DFT results

ZrCu4Zn (space group #216); HSE12; calculated band gap: 0.00 eV
Ga8Te5Se3 (space group Pm), Pm order with 47% unlike pairs; HSE06+D3 (remark: doubtful: the cell may not be fully relaxed); volume: 28.4 Å³ per atom
Hf5ZrO3 (space group #146); DFT-LDA; energy of formation: -2.07 eV per atom
Ru6In5Sn (space group #65); AM05; density of states within about 0.4 eV of the Fermi level: 0.994 states/eV per atom
Ga2Al5As7 (space group #160); HSE06 hybrid DFT; calculated band gap: 1.96 eV
SiC (space group Pnnm); GFN1-xTB (tight binding); shear modulus (Hill average): 121.9 GPa; Young's modulus (Hill average): 304.1 GPa; Poisson's ratio (Hill average): 0.247; longitudinal speed of sound in a polycrystal: 11.23 km/s; transverse speed of sound in a polycrystal: 6.505 km/s; elastic Debye temperature: 950.7 K [experiment: SiC (phase not stated): shear modulus 170 GPa (ceramic, sintered plate, average of nine points, ultrasonic pulse-echo), Young's modulus 410 GPa (ceramic, 293 K), longitudinal speed of sound 13.06 km/s (approximate), transverse speed of sound 7.54 km/s (ceramic, armour-grade tile, density 3.152 g/cm3, ultrasonic), Debye temperature 1200 K (298 K); SiC (α, P63mc): Poisson's ratio 0.142 (ceramic, 298 K, sintered)]
TiPt4Cu (space group F-43m), on the lattice of TiCo4Cu; r2SCAN meta-GGA; Poisson's ratio (Hill average): 0.363; longitudinal speed of sound in a polycrystal: 7.239 km/s; transverse speed of sound in a polycrystal: 3.357 km/s; elastic Debye temperature: 491.7 K
C3H9ClPb (space group P21/m); r2SCAN+rVV10+SOC; volume: 11.5 Å³ per atom
ordered Ge0.5Si0.5O2 (space group #109), -1.5% (001) biaxial strain; r2SCAN meta-GGA; energy relative to the unstrained cell: 5.938 meV/atom; mean in-plane stress, positive in tension: -7.685 GPa
Y2ScAlO6 (space group #12); SevenNet-0+D3(BJ) (machine-learned potential) (remark: without LO-TO splitting); top optical phonon: 714 cm⁻¹
C7H7NO2Te4 (space group #14); revM06; calculated smallest direct gap: 3.179 eV
ordered Ge0.375Sn0.625 (space group #42); WC; density of states within about 0.2 eV of the Fermi level: 0.085 states/eV per atom